First-principles data

Task: estimate the HSE06 result for a Cu atom occupying an In lattice site in bixbyite indium oxide (charge 0, spin 1, on the In site with 6 O at a mean 2.18 Å, about S6 symmetry, nucleus: In with 6 O at 2.13 to 2.24 Å, 3.81 Å from the atom with the most spin, mean of 6 alike) (remark: the isotropic part lacks core polarization).
Answer: isotropic part of the ¹¹⁵In hyperfine interaction -14.4 MHz and axial component of the ¹¹⁵In hyperfine tensor, (A∥ − a_iso)/2 1.23 MHz

Task: estimate the DD-PBE0 on HSE06 geometries result for a complex of a N atom occupying an O lattice site and antisite Ga on the Zn sublattice in IGZO in P2/m, monoclinic (Ga and Zn ordered in rows, charge +1, spin 1/2, on the O site with 2 Ga and 2 Zn at a mean 2.03 Å, about Cs symmetry, nucleus: In with 6 O at 2.14 to 2.22 Å, 3.22 Å from the atom with the most spin) (remark: the isotropic part lacks core polarization).
Answer: isotropic part of the ¹¹⁵In hyperfine interaction -21.6 MHz and axial component of the ¹¹⁵In hyperfine tensor, (A∥ − a_iso)/2 -0.33 MHz